Computed values

## diamond cubic Si, Pt–As complex (Pt_Si–As_Si), charge 0, spin 1/2, about Cs symmetry, nucleus: Si with 4 Si at 2.35 to 2.36 Å, 3.85 Å from the atom with the most spin, mean of 2 alike
HSE06 results
remark: the isotropic part lacks core polarization
principal ²⁹Si hyperfine value (smallest in size): -25.0 MHz
principal ²⁹Si hyperfine value (middle in size): -26.8 MHz
principal ²⁹Si hyperfine value (largest in size): -37.5 MHz

## zinc-blende SiGe, Ge self-interstitial (Ge_i), an ordered alloy, charge +1, spin 1/2, about Cs symmetry, nucleus: Si with 4 Ge at 2.40 to 2.41 Å, 4.58 Å from the atom with the most spin, mean of 2 alike
HSE06 results
remark: this charge is never the stable one; the isotropic part lacks core polarization
principal ²⁹Si hyperfine value (smallest in size): -56.8 MHz
principal ²⁹Si hyperfine value (middle in size): -57.0 MHz
principal ²⁹Si hyperfine value (largest in size): -64.3 MHz

## α-quartz SiO2 (P3221, trigonal), C incorporated on the Si sublattice (C_Si), charge +1, spin 1/2, about C1 symmetry, nucleus: Si with 4 O at 1.61 to 1.62 Å, 4.18 Å from the atom with the most spin
HSE06 results
remark: the isotropic part lacks core polarization
principal ²⁹Si hyperfine value (smallest in size): 0.78 MHz
principal ²⁹Si hyperfine value (middle in size): 1.27 MHz
principal ²⁹Si hyperfine value (largest in size): 1.30 MHz

## 4H-SiC, Cr incorporated on the Si sublattice (Cr_Si), 4H polytype, charge +1, spin 1/2, on the hexagonal site of Si, about C1 symmetry, nucleus: Si with 4 C at 1.87 to 1.91 Å, 3.1 Å from the atom with the most spin, the lower in isotropic coupling's size of 2 such
HSE06 results
remark: the isotropic part lacks core polarization
principal ²⁹Si hyperfine value (smallest in size): -11.3 MHz
principal ²⁹Si hyperfine value (middle in size): -12.2 MHz
principal ²⁹Si hyperfine value (largest in size): -15.2 MHz

## β-Si3N4 (P63/m), Al on Si's site, charge 0, spin 1/2, about Cs symmetry, nucleus: Si with 4 N at 1.72 to 1.74 Å, 4.31 Å from the atom with the most spin, mean of 2 alike
HSE06 results
remark: the isotropic part lacks core polarization
principal ²⁹Si hyperfine value (smallest in size): 0.96 MHz
principal ²⁹Si hyperfine value (middle in size): 1.37 MHz
principal ²⁹Si hyperfine value (largest in size): 1.47 MHz